Calculated properties

Ir(110) [Fm3̄m] on W(110) [Im3̄m] by r2SCAN+rVV10 → work of separation 6.19 J/m², shortest distance across 2.53 Å, contact potential 0.0215 eV
P63/mmc Re(10-11) on C2/c SrAl4O7(110), fit 2 by r2SCAN+rVV10 (remark: this method failed a lab check: work of separation) → work of separation 1.99 J/m²
antimonene monolayer on a TiN(100) electrode by r2SCAN+rVV10 with HSE06 band edges (remark: this method failed a lab check: a barrier's change between two contacts, against spectra) → electron barrier 0.272 eV, hole barrier 1.20 eV
Nb₄O₅(100) [P4₂/nmc] on BaTiO₃(110) [P4mm] by r2SCAN+rVV10 → shortest distance across 1.91 Å, interface dipole 0.304 eV
W3Cd on amorphous Al2O3 by r2SCAN with HSE06 band edges (remark: a learned potential made the glass; doubtful) → hole barrier 4.24 eV
V₂TaC (space group #63) by r2SCAN → work of adhesion to Mg(0001) by r2SCAN 2.38 J/m², energy of the interface with Mg(0001) by r2SCAN 1.17 J/m², wetting ratio with Mg(0001) by r2SCAN 1.95
ilmenite-type zinc metatitanate (space group #148) by r2SCAN+rVV10 → density 5.24 g/cm³, energy above competing phases -4 meV/atom, cohesive energy 5.74 eV/atom [measured: density = 5.16 g/cm³]
Fm-3m HfN(100) on Pa-3 PdSb2(100) by r2SCAN+rVV10 → work of separation 1.66 J/m², shortest distance across 2.90 Å, contact potential -2.44 eV
TiN(100) [Fm3̄m] on SnTe(100) [Fm3̄m] by r2SCAN+rVV10 → shortest distance across 3.04 Å, interface dipole -1.06 eV
Fm-3m HfO2(111) on Pmmm KAuO2(011) by r2SCAN+rVV10 → work of separation 0.842 J/m², shortest distance across 2.19 Å, interface dipole 1.37 eV
rock-salt ScC (space group Fm-3m) by r2SCAN → density 3.69 g/cm³, energy above competing phases 345 meV/atom, cohesive energy 6.07 eV/atom, states at Fermi level 0.68 per eV per atom [measured: density = 3.59 g/cm³]
R-3m NaInSe2(11-20) on P42/mnm SnO2(100) by r2SCAN+rVV10 → work of separation 0.705 J/m², shortest distance across 2.18 Å, interface dipole -1.45 eV
Pt(111) on BiOCl(001) (matlockite type) by r2SCAN+rVV10 → spacing 2.94 Å
CoAl(110) on Sr-terminated SrHfO₃(101) (orthorhombic perovskite type) by r2SCAN+rVV10 (remark: this method failed a lab check: a work of adhesion's change between two substrates) → work of separation 1.42 J/m², work of adhesion (at most twice the metal's surface energy) 1.42 J/m², contact angle 118 degrees
junction between In₀.₁₈₇₅Al₀.₈₁₂₅N and Al₀.₃₇₅Ga₀.₆₂₅N, strained to In₀.₁₈₇₅Al₀.₈₁₂₅N (0001) by HSE06 + SOC → calculated second layer's gap 3.87 eV
KMgF₃(100) [Pm3̄m] on BaSnO₃(110) [Pm3̄m], coincidence cell 2 by r2SCAN+rVV10 → work of separation 1.17 J/m², shortest distance across 1.90 Å, interface dipole -1.09 eV